When La2Ni2ON3 in Fmmm, orthorhombic is calculated with PBEsol, the formation energy from the elements is -1.0 eV/atom.
When the Y-Zn-Al-In compound Y6Zn2AlIn3 in I4mm, tetragonal is calculated with r²SCAN-L (remark: doubtful: it includes the strain energy of another functional's geometry), the formation energy from the elements is -0.5 eV/atom.
We ran PBEsol on the titanium vanadium carbide Ti3VC4 in Pm-3m, cubic and found that its formation energy from the elements is -0.8 eV/atom.
We ran r2SCAN on Al6N4PAs in P3m1, trigonal and found that its formation energy from the elements is -1.0 eV/atom.
When the calcium cadmium oxide Ca2CdO3 in P-3m1, trigonal is calculated with r2SCAN, the formation energy from the elements is -2.6 eV/atom.
We ran LDA on In2GaAl2Sb5 in R3m and found that its formation energy from the elements is -0.1 eV/atom.
When the Ir-Ru compound IrRu3 in Imm2, orthorhombic is calculated with vdW-DF-C09, the formation energy from the elements is 0.0 eV/atom.
We ran MACE-MPA-0 (machine-learned potential) on the Sr-Mg-Ta-Pt compound SrMgTaPt2 in I-4m2, tetragonal and found that its formation energy from the elements is -0.6 eV/atom.
When In2Ga3AsP4 in Imm2, orthorhombic is calculated with PBEsol, the formation energy from the elements is -0.3 eV/atom.
When the palladium copper gallium phosphide Pd4CuGaP in P4/mmm, tetragonal is calculated with PET-OMat-S (machine-learned potential), the formation energy from the elements is -0.5 eV/atom.
When Zn4S3Te in R3m is calculated with vdW-DF3-opt1, the formation energy from the elements is -0.7 eV/atom.
When the potassium sodium zinc selenide K3NaZn2Se4 in Cm, monoclinic is calculated with HSE06 (remark: doubtful: it includes the strain energy of another functional's geometry), the formation energy from the elements is -1.1 eV/atom.